TaIrSn in F-43m; r2SCAN+rVV10; m_h* along the heaviest direction 0.758 m_e; vertical energy spacing from the valence band edge to the next band below 0.00 eV; limited density-of-states mass m_de for electrons 0.70 m_e